Formula & Case & Theory & Remark & Result \\
\hline
amorphous InGaZnO4 of low density (5.24 g/cm³) & O atom (bonded to 1 In and 2 Ga; 3.87 Å from the defect) at an O vacancy holding two H (charge +2; as one H on metal and a hydroxyl; the missing O was bonded to 2 In and 2 Zn; nearest metals Zn at 1.9 Å, Zn at 2.0 Å, In at 2.3 Å, In at 2.7 Å and Ga at 3.5 Å) & LAK on r2SCAN geometries & such values missed their lab check; a learned potential made the glass & quadrupole coupling C_Q of ¹⁷O 4.02 MHz \\
amorphous In-Zn-O with In:Zn = 5:1 & O atom (bonded to 3 In and 1 Zn; 3.96 Å from the defect) at an O vacancy (charge +2; the missing O was bonded to 4 In; nearest metals In at 2.1 Å, In at 2.2 Å, In at 2.4 Å, In at 2.8 Å and In at 3.6 Å) & LAK on r2SCAN geometries & such values missed their lab check; a learned potential made the glass & quadrupole coupling C_Q of ¹⁷O -1.23 MHz \\
amorphous Ga$_{2}$O$_{3}$ & O atom (bonded to 4 Ga; 2.74 Å from the defect) at an O vacancy holding two H (charge +2; as one H on metal and a hydroxyl; the missing O was bonded to 3 Ga; nearest metals Ga at 1.8 Å, Ga at 1.9 Å, Ga at 2.2 Å, Ga at 2.8 Å and Ga at 2.9 Å) & LAK on r2SCAN geometries & such values missed their lab check; a learned potential made the glass & quadrupole coupling C_Q of ¹⁷O 3.50 MHz \\
amorphous 2:1:2 indium-gallium-zinc oxide & O atom (bonded to 3 In and 1 Ga at 1.97 to 2.60 Å), non-defective cell, melt-quench realization 3 & LAK on r2SCAN geometries & such values missed their lab check; a learned potential made the glass & quadrupole coupling C_Q of ¹⁷O 3.52 MHz \\
amorphous 10:1:1 indium-gallium-zinc oxide & O atom (bonded to 3 In and 1 Zn; 3.60 Å from the defect) at an O vacancy (charge 0; the missing O was bonded to 3 In; nearest metals In at 1.7 Å, In at 2.1 Å, In at 2.1 Å, In at 3.1 Å and In at 3.6 Å) & HSE06 on r2SCAN geometries & such values missed their lab check; a learned potential made the glass & quadrupole coupling C_Q of ¹⁷O 4.01 MHz \\
amorphous 3:1:1 indium-gallium-zinc oxide & O atom (bonded to 1 In and 3 Zn at 1.96 to 2.14 Å), non-defective cell, melt-quench realization 4 & HSE06 on r2SCAN geometries & such values missed their lab check; a learned potential made the glass & quadrupole coupling C_Q of ¹⁷O 3.59 MHz \\
amorphous 5:1:6 indium-gallium-zinc oxide & O atom (bonded to 4 Zn; 3.41 Å from the defect) at an O vacancy (charge 0; the missing O was bonded to 2 In and 2 Zn; nearest metals Zn at 2.1 Å, In at 2.3 Å, Zn at 2.3 Å, In at 2.5 Å and Zn at 2.9 Å) & HSE06 on r2SCAN geometries & such values missed their lab check; a learned potential made the glass; it may ionize in a larger cell & quadrupole coupling C_Q of ¹⁷O 1.64 MHz \\
amorphous In-Zn-O with In:Zn = 1:3 & O atom (neighbours Zn at 1.89 Å (which has 4 O), Zn at 2.07 Å (5 O), In at 2.10 Å (6 O), In at 2.42 Å (6 O); 2.61 Å from the defect) at interstitial H (charge -1; as H on metal; nearest metals Zn at 1.6 Å, Zn at 1.9 Å, In at 2.9 Å, Zn at 3.0 Å and Zn at 3.0 Å) & r²SCAN & such values missed their lab check; a learned potential made the glass; usually not the lowest form at this charge & quadrupole coupling C_Q of ¹⁷O 2.42 MHz; field-gradient asymmetry η 0.41 \\